| compound | system | theory | result |
|---|---|---|---|
| CH3C(CH2)N/Ni(111) adsorption system | - | rev-vdW-DF2 | shortest bond from adsorbate C to surface Ni 1.99 Å; shortest bond from adsorbate N to surface Ni 1.84 Å; C-H bond length within the adsorbate 1.10 Å; longest C-C bond length within the adsorbate 1.50 Å; C-N bond length within the adsorbate 1.36 Å |
| acetone adsorbed on bare NiAl(110) | molecularly adsorbed at 1.08 per nm² | vdW-DF2 | shortest bond from adsorbate C to surface Ni 2.02 Å |